Within HSE06, the (11-20) face of MgZrN2 (magnesium zirconium nitride) (space group R-3m) (6.4-Å-thick slab) is found to have a theoretical bandgap energy of 2.63 eV.

Within LDA, YCI (space group C2/m) is found to have an average DOS within approximately ±0.4 eV of the Fermi level of 0.262 states/eV per atom.

Within PBE, Ba3SrO2I4 (space group Cm) is found to have a mean atomic volume of 36.6 Å3/atom.

Within PBE+D3(BJ), Pb substituting for Al (site 5 of 6) in Al6PAs5 (space group P3m1) (1 in 18) (remark: doubtful) is found to have a total spin magnetic moment of the cell of 0.249 Bohr magnetons and a largest local magnetic moment (spin contribution) of 0.028 Bohr magnetons.